According to DFT (r2SCAN), an O atom (bonded to 1 Ga and 3 Zn; 3.90 Å from the defect) at interstitial H (charge -1; as H on metal; nearest metals Ga at 1.6 Å, Zn at 2.2 Å, Ga at 2.5 Å, Zn at 2.9 Å and Zn at 3.0 Å) in amorphous Ga-Zn oxide (Ga:Zn = 1:1) (remark: such values missed their lab check; a learned potential made the glass; usually not the lowest form at this charge) has a NQCC C_Q for ¹⁷O of 2.60 MHz and an electric field gradient asymmetry parameter of 0.17.

At the DFT (r2SCAN) level, an O atom (bonded to 2 Ga and 1 Zn; 3.03 Å from the defect) at an O vacancy (charge +2; the missing O was bonded to 2 Ga and 1 Zn; nearest metals Zn at 1.8 Å, Ga at 2.1 Å, Ga at 2.6 Å, Zn at 3.0 Å and Ga at 3.3 Å) in a-GaZnO (Ga:Zn = 2:1) (remark: such values missed their lab check; a learned potential made the glass) shows a NQCC C_Q for ¹⁷O of 5.97 MHz and an electric field gradient asymmetry parameter of 0.15.

At the DFT (r2SCAN) level, an O atom (neighbours Ga at 1.83 Å (which has 5 O), Ga at 1.86 Å (4 O), Ga at 1.92 Å (4 O); 2.37 Å from the defect) at an O vacancy holding one H (charge -1; as H on metal; the missing O was bonded to 2 Ga and 1 Zn; nearest metals Ga at 1.4 Å, Ga at 1.8 Å, Zn at 2.8 Å, Ga at 3.2 Å and Ga at 3.3 Å) in a-GaZnO (Ga:Zn = 5:1) (remark: such values missed their lab check; a learned potential made the glass; metals trap two of the electrons) shows a NQCC C_Q for ¹⁷O of 5.33 MHz and an electric field gradient asymmetry parameter of 0.29.

At the HSE06 on r2SCAN geometries level, an O atom (bonded to 1 In, 1 Ga and 2 Zn; 2.82 Å from the defect) at interstitial H (charge +1; as a hydroxyl; nearest metals Ga at 2.6 Å, Ga at 2.6 Å, In at 2.7 Å, Zn at 2.8 Å and Ga at 2.8 Å) in amorphous In-Ga-Zn oxide (In:Ga:Zn = 2:3:1) (remark: such values missed their lab check; a learned potential made the glass; includes a lasting rearrangement of the glass) shows a NQCC C_Q for ¹⁷O of 2.55 MHz.

According to LAK on r2SCAN geometries, an O atom (bonded to 3 In and 1 Zn; 2.68 Å from the defect) at interstitial H (charge -1; as H on metal; nearest metals In at 1.9 Å, In at 2.2 Å, Ga at 2.9 Å, Zn at 2.9 Å and In at 3.1 Å) in amorphous 10:1:1 indium-gallium-zinc oxide (remark: such values missed their lab check; a learned potential made the glass; usually not the lowest form at this charge) has a NQCC C_Q for ¹⁷O of 3.43 MHz.

According to LAK on r2SCAN geometries, an O atom (bonded to 3 In and 1 Zn; 1.74 Å from the defect) at interstitial H (charge -1; as a hydroxyl; nearest metals In at 2.4 Å, In at 2.5 Å, In at 2.6 Å, Zn at 2.6 Å and In at 2.9 Å) in a-InZnO (In:Zn = 2:1) (remark: such values missed their lab check; a learned potential made the glass; the structure isn't a minimum in HSE06; it may ionize in a larger cell; metals trap two of the electrons, and in HSE06 such forms are almost never as stable as charge +1; includes a lasting rearrangement of the glass) has a NQCC C_Q for ¹⁷O of -1.98 MHz.

According to DFT (r2SCAN), an O atom (bonded to 3 Ga; 3.33 Å from the defect) at interstitial H (charge +1; as a hydroxyl; nearest metals Ga at 2.3 Å, Ga at 2.7 Å, In at 2.7 Å, Ga at 2.8 Å and Ga at 2.9 Å) in a-InGaO (In:Ga = 1:2) (remark: such values missed their lab check; a learned potential made the glass; includes a lasting rearrangement of the glass) has a NQCC C_Q for ¹⁷O of 6.58 MHz and an electric field gradient asymmetry parameter of 0.24.

At the LAK on r2SCAN geometries level, an O atom (bonded to 3 Ga; 3.02 Å from the defect) at an O vacancy (charge 0; the missing O was bonded to 3 Ga; nearest metals Ga at 1.5 Å, Ga at 1.6 Å, Ga at 2.1 Å, Ga at 3.3 Å and Ga at 3.4 Å) in a-InGaO (In:Ga = 1:5) (remark: such values missed their lab check; a learned potential made the glass) shows a NQCC C_Q for ¹⁷O of 6.34 MHz.